## Ni$_5$Ge (No. 67)
r2SCAN meta-GGA results
second-order elastic constant C$_{11}$: 355 GPa
second-order elastic constant C$_{12}$: 173 GPa
second-order elastic constant C$_{13}$: 113 GPa
second-order elastic constant C$_{22}$: 266 GPa
second-order elastic constant C$_{23}$: 190 GPa
second-order elastic constant C$_{33}$: 324 GPa

## Zn$_4$Ga$_3$Al$_4$ (No. 38)
r2SCAN meta-GGA results
modulus of rigidity (G): 17.4 GPa
tensile modulus: 48.5 GPa
lateral contraction ratio ν: 0.39
crystal density: 5.29 g/cm^3
bulk modulus B: 75.8 GPa
elastic anisotropy index Aᵁ: 4.2

## Ca$_3$Gd$_4$O$_9$ (No. 146)
r²SCAN shifted to the HSE06 gap results
index of refraction at 589 nm for light polarized perpendicular to the c-axis: 1.93
refractive index at 589 nm for light polarized along c: 1.92

## LiAuIn2Te4 (I-42m)
r²SCAN+rVV10 results
V$_{zz}$ at the Li nucleus: -0.026 ×10²¹ V/m²
Li-site field-gradient asymmetry parameter: 0.00
size of the Li NMR quadrupolar coupling C$_Q$: 0.025 MHz
highest Li NQR frequency: 0.013 MHz
V$_{zz}$ at the In nucleus: 0.00 ×10²¹ V/m²
V$_{zz}$ at the Te nucleus: -33.1 ×10²¹ V/m²

## ordered SnSe$_{0.5}$S$_{1.5}$ (No. 6), 119Sn Mössbauer spectroscopy
r²SCAN+rVV10 results
mean isomer shift δ with respect to CaSnO$_3$ or SnO$_2$: 1.16 mm/s

## Co$_4$Ni (No. 87)
r2SCAN meta-GGA results
bulk resistivity times mean free path along the axis where the product is largest: 7.31 ×10⁻¹⁶ Ω m²
charge-current spin polarization P$_j$: 58 %

## AlCrTaO6 (P42nm)
HSE06 hybrid DFT results
magnitude of the largest Cr magnetic moment within atomic spheres: 1.74 μ_B

## ZnCrPa$_2$O$_8$ (No. 12)
r2SCAN meta-GGA results
magnitude of m$_s$(Cr) with SOC: 1.65 μ_B

## BaNp(PO$_4$)$_2$ (No. 15), 237Np Mössbauer spectroscopy
r2SCAN meta-GGA results
Np isomer shift δ (vs. NpAl$_2$): -4 mm/s

## ordered Mg$_{0.5}$Hg$_{0.5}$Te (No. 156)
r²SCAN+rVV10 results
energy above hull (E$_{hull}$): 78 meV per atom
cohesive energy: 2.41 eV/atom
crystal density: 6.48 g/cm^3
heat of formation with spin-orbit effects included: -0.519 eV/atom

## Zr$_2$At$_5$Cl (No. 38)
r²SCAN+rVV10 results
formation energy: -1.04 eV/atom

## RbBeP (No. 12)
r²SCAN+rVV10 results
formation energy: -0.59 eV/atom

## LaPdGa$_5$ (No. 123)
r2SCAN meta-GGA results
number of electrons in occupied 5d states per La atom: 2.6
mean energy of the filled lanthanum 5d states measured from the Fermi level: -2.91 eV
number of electrons in occupied 4f states per La atom: 0.2
mean energy of the filled lanthanum 4f states measured from the Fermi level: -1.40 eV
number of electrons in occupied 4d states per Pd atom: 9.2
mean energy of the filled palladium 4d states measured from the Fermi level: -4.18 eV

## MgTi2O4 (I41/a)
r²SCAN+U results
modulus of rigidity (G): 65.7 GPa
tensile modulus: 174 GPa
lateral contraction ratio ν: 0.32
crystal density: 3.89 g/cm^3
bulk modulus B: 162 GPa
elastic anisotropy index Aᵁ: 0.33
experiment: MgTi2O4 (spinel, Fd-3m): density 4.05 g/cm³ (pycnometry)

## Ba$_2$Ag$_2$ZnO$_2$Se$_2$ (No. 64)
r²SCAN shifted to the HSE06 gap results
n(0): 2.45
high-frequency dielectric constant ε$_∞$: 6.02
refractive index at 589 nm: 2.70
zero-frequency electronic birefringence Δn(0): 0.097
birefringence value (Δn) at λ = 589 nm: 0.053
direct absorption edge (α = 1 μm⁻¹): 2.07 eV

## Cs2K4Zn2O5 (C2/m)
r2SCAN meta-GGA results
energy separation between the two highest valence bands: 0.10 eV